DFT results

niobium nitride (Fm-3m, no. 225), biaxial tension, εxx = εyy, σzz = 0, z ⊥ (100) by DFT-r2SCAN (remark: in r2SCAN the structure is unstable, or nearly so, even before it's strained) → strain along the plane normal under 0.8% biaxial strain -0.3 %, strain along the plane normal under 2% biaxial strain -0.8 %, strain along the plane normal under 4% biaxial strain -1.6 %, strain along the plane normal under 6% biaxial strain -2.4 %, strain along the plane normal under 8% biaxial strain -3.2 %, strain along the plane normal under 10% biaxial strain -3.9 %
Ti2AlC (P63/mmc), MAX-phase structure, in shear on (10-10) along [-12-10], other stresses relaxed by DFT-r2SCAN → relative change in shear-plane spacing at 21% shear strain 2.6 %, relative change in shear-plane spacing at 22.8% shear strain 3.0 %, relative change in shear-plane spacing at 24.5% shear strain 3.4 %
NiSi2 (Fm-3m), fluorite-type structure, in shear on (001) along [110], other stresses relaxed by DFT-r2SCAN (remark: past the first instability in r2SCAN) → relative change in shear-plane spacing at 31.5% shear strain 3.0 %, relative change in shear-plane spacing at 35% shear strain 3.2 %, relative change in shear-plane spacing at 38.5% shear strain 3.4 %, relative change in shear-plane spacing at 39.4% shear strain 3.6 %
GeTe (R3m), polar rhombohedral structure, in biaxial tension in (0001), equal strains in the plane, free along its normal by DFT-r2SCAN (remark: past the first instability in r2SCAN) → strain along the plane normal under 4% biaxial strain -3.8 %, strain along the plane normal under 6% biaxial strain -5.5 %, strain along the plane normal under 8% biaxial strain -7.0 %, strain along the plane normal under 10% biaxial strain -8.5 %, strain along the plane normal under 12% biaxial strain -10.1 %, strain along the plane normal under 14% biaxial strain -12.8 %